Calculations on Sb substituting for Se (next to 1 Cu, 2 Mn and 1 Rh) in CuMnRhSe4 in Imma (1 in 16) with r²SCAN-L (remark: not the ground state) yield a DOS within ~0.4 eV of EF of 0.377 states/eV per atom, a spin polarization near the Fermi level of 34.24 %, a total spin moment ms of the cell of 11.78 Bohr magnetons and a max. atomic spin moment ms of 3.313 Bohr magnetons.